Simulation summary

Q: What does LDA give for K4BePAs (11-20) (No. 160) (14.2 Å thick)?
A: The ionization potential (IP) is 2.45 eV.